DFT results

hexagonal hafnium (Hf) (No. 194), interstitial iron (Fe_i) diffusion | PBEsol on r2SCAN geometries (remark: the same calculation in r2SCAN missed its lab check) | height of the highest saddle point above the substitutional configuration of the diffusing atom 0.49 eV
cubic niobium (Nb) (No. 229), interstitial rhodium (Rh_i) diffusion | optB86b-vdW on r2SCAN geometries (remark: the same calculation in r2SCAN missed its lab check) | height of the highest saddle point above the substitutional configuration of the diffusing atom 3.62 eV
cubic tungsten (W) (No. 223), interstitial iron (Fe_i) diffusion | r²SCAN (remark: this method missed its lab check) | height of the highest saddle point above the substitutional configuration of the diffusing atom 5.48 eV
hexagonal titanium (Ti) (No. 194), interstitial iron (Fe_i) diffusion | RPBE on r2SCAN geometries (remark: the same calculation in r2SCAN missed its lab check) | height of the highest saddle point above the substitutional configuration of the diffusing atom 0.87 eV